DFT results

Q: What does DFT-PBEsol give for the (11-20) surface of CrMo3C2N2 in P3m1 (5.6 Å film)?
A: The DOS within ~0.2 eV of E_F is 0.647 states/eV per atom, the DOS spin polarization near E_F is 1.26 % and the maximum local spin moment is 0.968 μ_B.

Q: What does DFT-PBEsol give for the (001) surface of Nb6Mo5Ru in Immm (20.3 Å film)?
A: The DOS within ~0.2 eV of E_F is 0.718 states/eV per atom.

Q: What does r2SCAN+rVV10 give for a sheet of MnCoTe2 in P-4m2 (2 layers)?
A: The DOS within ~0.2 eV of E_F is 0.511 states/eV per atom, the DOS spin polarization near E_F is 1.88 % and the maximum local spin moment is 3.821 μ_B.

Q: What does DFT-r2SCAN give for Bi2PY3 in #164?
A: The DOS within ~0.2 eV of E_F is 0.191 states/eV per atom.

Task: estimate the DFT-r2SCAN result for the (110) surface of MgRh2Si in Fm-3m (6.3 Å film).
Answer: DOS within ~0.2 eV of E_F 0.469 states/eV per atom

Task: estimate the r2SCAN+SOC result for BaGeIr(100) in #129 (10.5 Å thick).
Answer: DOS within ~0.2 eV of E_F 0.552 states/eV per atom

Task: estimate the r2SCAN+rVV10 result for the (11-20) surface of Ni3N in P6322 (4.5 Å film).
Answer: DOS within ~0.2 eV of E_F 0.979 states/eV per atom

Task: estimate the DFT-r2SCAN result for MoNi2Pt(100) in #139 (3.7 Å thick).
Answer: DOS within ~0.2 eV of E_F 1.409 states/eV per atom

Q: What does DFT-PBEsol give for CoNi3(100) in #44 (7.3 Å thick)?
A: The DOS within ~0.2 eV of E_F is 1.431 states/eV per atom, the DOS spin polarization near E_F is -84.62 % and the maximum local spin moment is 1.971 μ_B.

Q: What does DFT (LDA) give for In5Ni2Zr in #139?
A: The DOS within ~0.2 eV of E_F is 0.372 states/eV per atom.

Task: estimate the DFT-HSE06 result for AuPdV in #107.
Answer: DOS within ~0.2 eV of E_F 0.751 states/eV per atom and mean magnitude of the group velocity on the Fermi surface 4.138 10⁵ m/s

Task: estimate the TM result for Au6BaGe in #166.
Answer: DOS within ~0.2 eV of E_F 0.338 states/eV per atom

Task: estimate the HSEsol result for a (100)-oriented slab of NbNi8 (thickness ≈ 11 Å, indexed as {110} in the underlying cubic cell, Co substituted for the outermost Ni).
Answer: DOS within ~0.2 eV of E_F 0.281 states/eV per atom, DOS spin polarization near E_F 4.36 % and maximum local spin moment 2.253 μ_B

Task: estimate the HSEsol result for the (101) surface of Pd3Cu2 in P4/mmm (10.8 Å film) (remark: doubtful).
Answer: DOS within ~0.2 eV of E_F 0.427 states/eV per atom

Task: estimate the DFT-PBEsol result for a (100)-oriented slab of IrO3Sr2 (~7 Å thick, indexed on the ordered crystal's axes, outermost Ir replaced by Cu).
Answer: DOS within ~0.2 eV of E_F 0.268 states/eV per atom

Task: estimate the DFT-HSE06 result for MnNi5(10-10) in #189 (7.4 Å thick).
Answer: DOS within ~0.2 eV of E_F 0.226 states/eV per atom, DOS spin polarization near E_F 13.46 % and maximum local spin moment 3.996 μ_B

Task: estimate the MS1 result for Si2TaTi2(100) in #127 (10.0 Å thick).
Answer: DOS within ~0.2 eV of E_F 0.798 states/eV per atom

Task: estimate the optB86b-vdW result for InLaPdPt(10-10) in #186 (4.0 Å thick).
Answer: DOS within ~0.2 eV of E_F 0.744 states/eV per atom

Q: What does DFT (LDA) give for Bi3S4 in R-3m?
A: The DOS within ~0.2 eV of E_F is 0.335 states/eV per atom.

Q: What does r2SCAN+rVV10 give for Ni2Si2Zr(100) in #129 (5.7 Å thick)?
A: The DOS within ~0.2 eV of E_F is 0.575 states/eV per atom.

Q: What does DFT (LDA) give for BiNiTe(11-20) in #156 (16.0 Å thick)?
A: The DOS within ~0.2 eV of E_F is 0.483 states/eV per atom.

Q: What does DFT-PBEsol give for the (101) surface of TiNb4Ge3 in I4/mcm (11.2 Å film)?
A: The DOS within ~0.2 eV of E_F is 0.722 states/eV per atom.

Q: What does SCAN+rVV10 give for CoCuNi(100) in #129 (3.7 Å thick)?
A: The DOS within ~0.2 eV of E_F is 0.680 states/eV per atom, the DOS spin polarization near E_F is -54.75 % and the maximum local spin moment is 2.074 μ_B.

Task: estimate the r2SCAN+rVV10 result for C2FeSc(100) in #129 (8.3 Å thick).
Answer: DOS within ~0.2 eV of E_F 0.281 states/eV per atom, DOS spin polarization near E_F 24.88 % and maximum local spin moment 2.849 μ_B

Q: What does DFT-r2SCAN give for Si3Ti2V(010) in #38 (7.5 Å thick)?
A: The DOS within ~0.2 eV of E_F is 0.604 states/eV per atom.

Q: What does DFT-PBEsol give for a (110)-oriented slab of Al4Mn (thickness ≈ 9 Å, indexed as {210} in the underlying cubic cell, Ga substituted for the outermost Al)?
A: The DOS within ~0.2 eV of E_F is 0.542 states/eV per atom, the DOS spin polarization near E_F is -0.80 % and the maximum local spin moment is 1.883 μ_B.

Task: estimate the DFT-PBEsol result for a (100)-oriented slab of NbPd8 (thickness ≈ 8 Å, indexed as {110} in the underlying cubic cell, Pt substituted for the outermost Pd).
Answer: DOS within ~0.2 eV of E_F 1.289 states/eV per atom

Task: estimate the DFT-PBEsol result for the (110) surface of MoRu2Si in P4/mmm (6.0 Å film).
Answer: DOS within ~0.2 eV of E_F 0.852 states/eV per atom

Q: What does DFT-r2SCAN give for a (101) film of Ca2ScPd3 (about 10 Å thick (on the ordered crystal's own axes), with La for the outermost Ca)?
A: The DOS within ~0.2 eV of E_F is 0.664 states/eV per atom.

Q: What does DFT-HSE06 give for the (010) surface of Y6C2NTe3 in C2/m (5.6 Å film)?
A: The DOS within ~0.2 eV of E_F is 0.392 states/eV per atom.

Task: estimate the DFT-HSE06 result for RuSn3Sr(100) in #107 (9.6 Å thick).
Answer: DOS within ~0.2 eV of E_F 0.524 states/eV per atom

Q: What does r2SCAN-L give for Au5Ba2Ga in #107?
A: The DOS within ~0.2 eV of E_F is 0.388 states/eV per atom.